Simulation summary

r2SCAN+rVV10 run on hydroxylated α-cristobalite SiO₂(101) (single silanols, 4.9 OH/nm²), band of the rock of CH3 bonded to N (the 3rd highest in wavenumber of 3 such; 2 modes per cell) at the reacting site after the step O-H* + Mo(NtBu)2(NMe2)2 → O-Mo(NtBu)2(NMe2)* + HNMe2, in-plane cell area of 1.6 nm² (remark: the product may have lower forms) finished: share of the named motion in the band = 73 %
DFT (r2SCAN) run on amorphous In-Zn mixed oxide with a molar In-to-Zn ratio of 2:1, O atom (bonded to 2 In and 1 Zn; 3.09 Å from the defect) at an O vacancy holding one H (charge -1; as H on metal; the missing O was bonded to 3 In; nearest metals In at 2.0 Å, In at 2.0 Å, In at 2.2 Å, In at 3.3 Å and In at 3.8 Å) (remark: not checked against measurements; a learned potential made the glass; the structure isn't a minimum in HSE06; it may ionize in a larger cell; metals trap two of the electrons, and in HSE06 such forms are almost never as stable as charge +1; includes a lasting rearrangement of the glass; without the cell's charged background, about 0.2 eV higher per unit of positive charge; with the core hole its sign may differ) finished: initial-state O 1s binding-energy shift (relative to its element's mean in the defect-free film) = 0.22 eV, initial-state O 1s binding-energy shift (relative to the same atom without the defect) = 0.11 eV
ωB97M-V//ωB97X-D3(BJ) run on H⁺ elimination from SiH(NSi₂H₆)⁺ in vacuum to yield Si(NSi₂H₆) (remark: not checked against measurements) finished: dissociation energy at 0 K = 8.53 eV
ωB97M-V/C-PCM//B3LYP-D4 run on Ge(OH)₃-Cl + H₃O⁺(aq) (acid hydrolysis, Ge–Cl cleavage), associative pathway, 3 additional explicit waters, etchant concentration 1 mol/L (remark: this method missed its lab check; probably too high, as the hydronium must stay beside the bond) finished: Gibbs energy barrier at 25 °C (largest rise from the reactants or any minimum reached first) = 89.4 kJ/mol, log10 of the Eyring rate per bond in s⁻¹ (25 °C, 1 mol/L of etchant) = -2.9
hybrid DFT (HSE06) run on BN [No. 216], Nᵢ defect, charge 0, spin 1/2, about D2 symmetry, nucleus: B with 4 N at 1.56 to 1.58 Å, 2.87 Å from the atom with the most spin, mean of 4 alike finished: quadrupole coupling eQVzz/h of ¹¹B = -0.14 MHz, net spin on the atom (in its Voronoi cell) = 0.000 electrons
rev-vdW-DF2 run on m-HfO₂(1̄11)-supported Mo_4 cluster (bare support), most stable cluster geometry obtained, surface reaction not included (remark: the same calculation in r2SCAN+rVV10 missed its lab check; rests on an intact structure that is metastable against reacting with the surface) finished: binding energy per atom against isolated adatoms (positive if bound) = 2.82 eV, energy to detach one atom as an isolated adatom = 3.73 eV
r2SCAN+rVV10 run on RuO₄ on OH/H-terminated Si(100)-(2×1), one of each per dimer, with the OH groups all on one side of the dimer row, associative (non-dissociative) adsorption at 0.85 nm⁻² (remark: the gap nearly closes, so it's sensitive to the cell and method; at best metastable, as a reacted form is lower in r2SCAN+rVV10; a bond of the surface opens) finished: deformation energy of the surface = 2.17 eV, deformation energy of the adsorbate = 3.16 eV, interaction energy of the deformed adsorbate and surface = -8.15 eV, nonlocal dispersion term of the adsorption energy = -0.25 eV, zero-point energy change on adsorption = 0.03 eV, highest harmonic wavenumber of the adsorbate = 979 cm-1
r2SCAN ΔSCF on r2SCAN+rVV10 geometries run on clean (101̄0)-oriented AlN surface, F atom (bonded to W; F-W 1.87 Å) of intact adsorbed WF6, areal coverage of 1.08 per square nanometer (remark: not checked against measurements; partly dissociated, with a bond stretched by over 18%; at best metastable, as a reacted form is lower; less sure, as electrons probably drifted into a level that the hole pulls down) finished: core-level F 1s binding-energy shift (relative to F bonded to W in gaseous WF6) = -3.44 eV, final-state (screening) part of the F 1s shift (relative to F bonded to W in gaseous WF6) = -1.79 eV